Calculated properties

formula & symmetry & system & method & result \\
\hline
KYO2 & R-3m, rhombohedral & - & r2SCAN+U & D_calc 4.15 g/cm3 \\
ZrIBr & Pnnm, orthorhombic & without spin polarization & r2SCAN & D_calc 5.59 g/cm3; atomization energy per atom 4.00 eV atom⁻¹ \\
Li2CuSi2 & I41/amd, tetragonal & - & PBEsol & D_calc 3.28 g/cm3; E_compound − E_competing phases -4 meV/atom; density of states at the Fermi energy 0.22 per eV per atom \\
Cs2HgGe & Cmcm, orthorhombic & - & r2SCAN+rVV10 & D_calc 5.63 g/cm3; E_compound − E_competing phases 17 meV/atom; atomization energy per atom 1.86 eV atom⁻¹ \\
CsMgAlF6 & Imma, orthorhombic & - & r2SCAN & D_calc 3.90 g/cm3; E_compound − E_competing phases -43 meV/atom; atomization energy per atom 5.01 eV atom⁻¹ \\
Na2CaAu2 & P42/mnm & - & r2SCAN & D_calc 6.47 g/cm3; E_compound − E_competing phases 46 meV/atom; atomization energy per atom 2.68 eV atom⁻¹; density of states at the Fermi energy 0.28 per eV per atom \\
BaLa2Si2O8 & R-3, rhombohedral & - & r2SCAN & D_calc 5.68 g/cm3; atomization energy per atom 6.65 eV atom⁻¹ \\
Li3GaF6 (lithium hexafluorogallate) & P21/c, monoclinic & - & r2SCAN+D4 & D_calc 3.59 g/cm3 \\